Formula & Functional & Theoretical Eg^dir [eV] & expt. \\
\hline
zinc telluride & HSE & 2.018 & band gap 2.26 eV (bulk) \\